AuLiPd in No. 74, m/n superlattice, m = 1, n = 1 by r2SCAN -> mean bond length at the Au site for 6-fold coordination 2.680 Å